DFT (PBEsol) run on copper (No. 225), Zn_Cu at the 60° 1/2⟨110⟩ dislocation, Burgers vector b = 1/2⟨110⟩, ξ = ⟨110⟩, glide on (111), linear defect density of 1 per 7.6 Å finished: distance from Zn to its nearest atom (at the core) = 2.46 Å, Löwdin charge of Zn (at the core) = 0.78 e, distance of its best site from the core's centre = 3.5 Å, excess Voronoi volume of its best site in the clean core = 5.9 %
DFT (r2SCAN) run on Zn interstitial in a-In2O3, charge state +2, ground-state site in each structural model, averaged over models (remark: this method missed its lab check; a learned potential made the glass) finished: distance from Zn to its nearest atom = 1.94 Å
DFT (r2SCAN) run on Si (Fd-3m), interstitial Zn at the 30° Shockley partial, Burgers vector 1/6⟨112⟩, line along ⟨110⟩, glide plane (111), core structure: glide set, with its core atoms paired along the line, one defect per 15.4 Å of line finished: distance from Zn to its nearest atom (at the core, charge 0) = 2.59 Å, Löwdin charge of Zn (at the core, charge 0) = 0.81 e, distance of its best site from the core's centre (charge 0) = 0.5 Å, excess Voronoi volume of its best site in the clean core (charge 0) = 5.3 %
DFT (r2SCAN) run on an extra Zn atom in organosilicate glass (SiCOH) with CH2 as a quarter of its bridges, charge 0, mean over cells' lowest sites (remark: this method missed its lab check; the glass is a bond-switching model) finished: distance from Zn to its nearest atom = 1.51 Å